Computed values

Compound & Space group & Method & Result & lab value \\
\hline
ytterbium dodecaboride & Fm-3m, no. 225 & DFT (LDA) & ρ_calc 5.03 g/cm³; energy relative to competing phases -5 meV per atom; density of states at the Fermi level 0.30 per eV per atom & density = 4.825 g/cm³ (X-ray density) \\
Cu2CdSnSeS3 & Cm & HSE06+D3 & calculated direct gap E_g^dir 1.16 eV; calculated E_gap with SO coupling 1.15 eV; ρ_calc 5.19 g/cm³; energy relative to competing phases 2 meV per atom & - \\